Simulation summary

| formula | space group | case | theory | remark | electron affinity [eV] |
|---|---|---|---|---|---|
| monoclinic BiSb$_3$Se$_4$Te$_2$ | Cm | atomically thin sheet, 1 layer | r2SCAN+D3(BJ) | - | 4.62 |
| triclinic BF$_6$InSr | P1 | atomically thin sheet, 2 layers | LDA | doubtful | 5.56 |